Computed values

Q: What does mBEEF give for ScInGaNiO6 (#146)?
A: The density of states N(E) averaged over approximately EF ± 0.2 eV is 0.442 states/eV per atom, the electron spin polarization in an energy window around EF is 100 % and the largest local magnetic moment (spin contribution) is 0.993 μ_B.

Q: What does HSE06 give for Cu3AuSn6 (#166)?
A: The density of states N(E) averaged over approximately EF ± 0.2 eV is 0.365 states/eV per atom.

Task: estimate the PBEsol+D3(BJ) result for zinc indium selenide (ZnIn2Se4) (#111).
Answer: calculated Eg 0.98 eV
Measurements on ZnIn2Se4 (thiogallate, I-4) find a band gap of 1.74 eV (300 K, indirect, optical).

Q: What does SOGGA give for Pb2ZrO2Se2 (I4/mmm)?
A: The conduction-band effective mass is 0.25 m_0.

Q: What does mTASK give for Au2AgIn2Sn (R3m)?
A: The density of states N(E) averaged over approximately EF ± 0.2 eV is 0.315 states/eV per atom.

Task: estimate the r²SCAN-L result for Mn3B4 (#71) (-1.6% equibiaxial strain in (100)).
Answer: magnetic moment per atom 0.80 μ_B/atom

Task: estimate the r²SCAN result for ordered Zr0.5Ti0.5Ir3 (#225).
Answer: volume 14.9 Å3/atom

Q: What does HSE06 give for VWO4 (#26) (remark: doubtful: it includes the strain energy of another functional's geometry)?
A: The formation enthalpy is -2.23 eV/atom.

Q: What does HSE06 give for TaV3Co4Ge4 (Cm) (remark: doubtful: it includes the strain energy of another functional's geometry)?
A: The formation enthalpy is -0.18 eV/atom.

Q: What does OFR2 give for SrAg6As2 (#123)?
A: The density of states N(E) averaged over approximately EF ± 0.2 eV is 0.328 states/eV per atom.

Q: What does r²SCAN give for Sn6TeSe (Pmm2) (remark: doubtful)?
A: The density of states N(E) averaged over approximately EF ± 0.4 eV is 0.380 states/eV per atom.

Q: What does MACE-MPA-0 (machine-learned potential) give for Rb2NiCl5 (I4mm)?
A: The volume is 30.5 Å3/atom.